DFT results

Q: What does HSE06 give for BiTeS2O [P4/nmm]?
A: The density of states within about 0.4 eV of the Fermi level is 0.139 states/eV per atom.

Q: What does r2SCAN give for the (0 0 1) surface plane of Y-Sc-Pd compound YScPd [Pnma, No. 62] (16.6 Å thick film)?
A: The surface energy is 1.23 J/m2.